Computed values

formula & system & theory & remark & Hf 4f7/2 binding energy (referenced to the vacuum level of the adsorbate-free surface, calibrated to one measured line) [eV] \\
\hline
clean monoclinic HfO$_2$(001) surface & surface Hf atom (bonded to 5 O, and to O of the adsorbate; 0.8 Å below the adsorbate-free surface's top heavy atom; one of 2 alike) beside intact adsorbed O3, adsorbed at a surface density of 0.95 × 10¹⁴ per cm² & PBEsol ΔSCF on r²SCAN+rVV10 geometries & its lab check passed, but had no case like this; the surface is metastable, as it has a lower form; its calibration, in a metal, may not carry over; at best metastable, as a reacted form is lower; a bond of the surface opens; less sure for a transition metal in a compound & 21.77 \\